HfTaC2 in P-6m2, neutral V_{C} center (next to 3 Hf and 2 Ta), vs. pure elements, 32 atoms/cell by GGA-PBE (remark: doubtful) → formation energy 1.83 eV